formula; symmetry; system; functional; remark; surface energy per unit area [J m-2]; expt.
(11-20)-oriented WErHoB6 surface; P6mm; -; r2SCAN+rVV10; -; 2.49; -
(001)-oriented Hf5Y4N10 surface; P2/m; -; LDA; -; 1.83; -
(0001)-oriented InScSe2 surface; R-3m; -; r2SCAN+rVV10; -; 0.24; -
(40-3)-oriented Mn5O4 surface; Cm; -; r²SCAN; -; 0.78; -
(010)-oriented CuBiCl4 surface; P21/c; -; r²SCAN; perhaps lowered by a distortion; 0.09; -
GeV2O7; P-421m; (001) surface; r²SCAN; -; 0.08; -
BiF3; Pnma; (121) surface; r²SCAN; -; 0.50; -
CaTa2O4; Cmcm; (111) surface; r²SCAN; perhaps lowered by a distortion; 0.65; -
(10-11)-oriented Li2TeCl6 surface; P-31m; -; r2SCAN+rVV10; -; 0.21; -
(131)-oriented Sn2NaK3S6 surface; C2/m; -; r2SCAN+rVV10; -; 0.32; -
(221)-oriented CO2TeF6 surface; Cmmm; -; r2SCAN+rVV10; -; 0.12; -
(110)-oriented NdKCl4 surface; P4/mmm; -; r2SCAN+rVV10; -; 0.35; -
(131)-oriented VTi2N3 surface; C2/m; -; r²SCAN; -; 1.49; -
(1-11)-oriented Ni3FeSi2P10 surface; P-1; spin-restricted; r²SCAN; -; 1.05; -
ScRhTe; P63mc; (20-21) surface; r²SCAN; -; 1.00; -
Ti33N40; P-1; (001) surface; r²SCAN; -; 1.29; -
W3Mo3Al2; R32; (10-14) surface; r²SCAN; -; 3.13; -
(110)-oriented Ni7GdO12 surface; Im-3; -; r²SCAN; -; 1.79; -
(110)-oriented SnGa2ZnN4 surface; Pmn21; -; r²SCAN; -; 1.55; -
AlIr2O6; Cmmm; (010) surface; r²SCAN; -; 0.94; -
(001)-oriented PdBeSe2 surface; P42/mmc; -; r²SCAN; may be polar; 1.51; -
(101)-oriented Nb4O5 surface; P42/nmc; -; r²SCAN; -; 1.81; -
cubic BaF2; Fm-3m; (111) surface; r2SCAN+rVV10; -; 0.43; surface energy = 0.28 J/m² ((111) face, extrapolated to 0 K, cleavage or contact angle)
Zr4InC2; P63/mmc; (10-11) surface; r²SCAN; -; 1.93; -
NiPdSb2; P-3m1; (10-12) surface, no spin; r2SCAN+rVV10; -; 1.14; -
(11-20)-oriented Pt2BP7F24 surface; R3m; -; r2SCAN+rVV10; -; 0.09; -
(01-1)-oriented In7AgY8O24 surface; P-1; -; r²SCAN; -; 1.19; -
(001)-oriented Ga16AuNi7S32 surface; C2/m; -; r2SCAN+rVV10; -; 0.13; -
(0001)-oriented PbTi4C3 surface; P63/mmc; -; r²SCAN; -; 1.30; -
(001)-oriented monoclinic strontium orthosilicate surface; -; -; r²SCAN; -; 0.86; -
(201)-oriented Be2Si2SbAs3 surface; C2; -; r²SCAN; -; 0.94; -
(001)-oriented SnRh4FeMn2 surface; Pmmn; -; r²SCAN; -; 1.56; -